Simulation summary

At the GGA-PBE level, the (100) surface of Ru3Co4 (C2/m) (12.4 Å film) shows a density of electronic states g(E) within roughly 0.2 eV on either side of the Fermi level of 1.632 states/eV per atom.
At the GGA-PBE level, a (0 1 0)-oriented surface of NiPdSi2 (Pmc21, #26) (11.9-Å-thick slab) shows a density of electronic states g(E) within roughly 0.2 eV on either side of the Fermi level of 0.470 states/eV per atom.